ordered Sc$_{0.5}$In$_{0.5}$N [P4/mmm, No. 123], neutral N vacancy (V$_{\mathrm{N}}$) (next to 2 In and 4 Sc), relative to the pure elements, supercell of 32 atoms / r2SCAN / E$_{f}$ 2.99 eV
ordered Ge$_{0.25}$Si$_{0.75}$ [P3m1, No. 156], neutral H interstitial (H$_{\mathrm{i}}$), 48-atom supercell, Si-rich conditions / PBEsol / E$_{f}$ 1.42 eV
4H hexagonal metallic silver, neutral single vacancy (V$_{\mathrm{Ag}}$) (site 2 of 2), relative to the pure elements, supercell of 36 atoms / MACE-MPA-0 (machine-learned potential) / E$_{f}$ 0.77 eV
yttrium cobalt boride YCo$_{3}$B$_{2}$ [P6/mmm, No. 191], neutral Y vacancy (V$_{\mathrm{Y}}$), relative to the pure elements, supercell of 36 atoms / PBE / E$_{f}$ 3.61 eV
rubidium cadmium arsenide RbCd$_{4}$As$_{3}$ [R-3m, No. 166], neutral Cd vacancy (V$_{\mathrm{Cd}}$) (3-fold site), relative to the pure elements, supercell of 32 atoms / r2SCAN / E$_{f}$ 2.09 eV
Ga2TeSe [P3m1], neutral Se vacancy (site 3 of 4), 48-atom cell, from the pure elements / PBE+D3(BJ) / E$_{f}$ 3.11 eV
Au$_{2}$ZnSiO$_{4}$ [P-3m1, No. 164], neutral O vacancy (V$_{\mathrm{O}}$) (3-fold site), relative to the pure elements, supercell of 32 atoms / r2SCAN+D4 (remark: doubtful: it includes the strain energy of another functional's geometry) / E$_{f}$ 6.83 eV
ordered Mg$_{0.5}$Zn$_{0.5}$Te [P3m1, No. 156], neutral Te vacancy (V$_{\mathrm{Te}}$) (next to 3 Mg and 1 Zn), relative to the pure elements, supercell of 36 atoms / PBEsol / E$_{f}$ 2.88 eV
tungsten molybdenum silicide W$_{2}$MoSi$_{6}$ [C222, No. 21], neutral W vacancy (V$_{\mathrm{W}}$), relative to the pure elements, supercell of 36 atoms / PBE / E$_{f}$ 2.12 eV
rubidium gold oxide Rb$_{3}$AuO$_{2}$ [R-3c, No. 167], neutral O vacancy (V$_{\mathrm{O}}$), relative to the pure elements, supercell of 24 atoms / PBE (remark: doubtful) / E$_{f}$ 3.21 eV
TiMoS$_{2}$Te$_{2}$ [P3m1, No. 156], neutral Mo on the Te site (Mo$_{\mathrm{Te}}$) (next to 3 Mo), relative to the pure elements, supercell of 24 atoms / PET-MAD-S 1.6 (machine-learned potential) (remark: doubtful: it includes the strain energy of another functional's geometry) / E$_{f}$ 3.87 eV
magnesium cadmium copper oxide Mg$_{4}$CdCuO$_{6}$ [P2/m, No. 10], neutral O vacancy (V$_{\mathrm{O}}$) (site 4 of 4), relative to the pure elements, supercell of 24 atoms / LDA / E$_{f}$ 5.27 eV
ordered Sn$_{0.5}$Ge$_{0.5}$ [P-3m1, No. 164], neutral B interstitial (B$_{\mathrm{i}}$), 36-atom supercell, Ge-rich conditions / LDA (remark: doubtful) / E$_{f}$ 1.01 eV
InAl2P3 [I-4m2], neutral Al interstitial, 30-atom cell, from the pure elements / PBEsol (remark: doubtful: it includes the strain energy of another functional's geometry) / E$_{f}$ 3.55 eV
Li$_{4}$Co$_{3}$OF$_{8}$ [Cm, No. 8], neutral Li vacancy (V$_{\mathrm{Li}}$) (site 4 of 4), relative to the pure elements, supercell of 48 atoms / PBEsol / E$_{f}$ 3.18 eV
β-Bi$_{2}$Pd, neutral Bi on the Pd site (Bi$_{\mathrm{Pd}}$), 27-atom supercell, Pd-rich conditions / PET-OMat-S (machine-learned potential) (remark: doubtful: it includes the strain energy of another functional's geometry) / E$_{f}$ 2.93 eV
scandium copper aluminum oxide ScCu$_{2}$AlO$_{4}$ [P-3m1, No. 164], neutral Sc vacancy (V$_{\mathrm{Sc}}$), relative to the pure elements, supercell of 32 atoms / LDA (remark: doubtful: it includes the strain energy of another functional's geometry) / E$_{f}$ 11.50 eV
TiMo3S4Se4 [Pmm2], neutral Se vacancy (next to 1 Mo and 2 Ti), 24-atom cell, from the pure elements / SevenNet-l3i5 (machine-learned potential) (remark: doubtful: it includes the strain energy of another functional's geometry) / E$_{f}$ 1.64 eV
TiSiTaC$_{3}$ [Imm2, No. 44], neutral Ta on the Ti site (Ta$_{\mathrm{Ti}}$), relative to the pure elements, supercell of 30 atoms / PBE / E$_{f}$ 0.61 eV
HAlSe$_{2}$ [Pnma, No. 62], neutral H vacancy (V$_{\mathrm{H}}$), relative to the pure elements, supercell of 32 atoms / PBEsol / E$_{f}$ 0.91 eV
ScAl3O6 [R3], neutral Al vacancy (site 1 of 3), 40-atom cell, from the pure elements / r2SCAN+rVV10 / E$_{f}$ 12.58 eV
NbP (niobium monophosphide) [I4$_{1}$md, No. 109], neutral Nb vacancy (V$_{\mathrm{Nb}}$), 36-atom supercell, P-rich conditions / PBEsol (remark: doubtful: it includes the strain energy of another functional's geometry) / E$_{f}$ 2.63 eV
LiGaSe$_{2}$ (lithium gallium diselenide) [R3m, No. 160], neutral Li vacancy (V$_{\mathrm{Li}}$), relative to the pure elements, supercell of 28 atoms / PBE / E$_{f}$ 2.73 eV
Zn3InAlO6 [R3m], neutral O vacancy (site 6 of 6), 33-atom cell, from the pure elements / LDA (remark: doubtful: it includes the strain energy of another functional's geometry) / E$_{f}$ 4.90 eV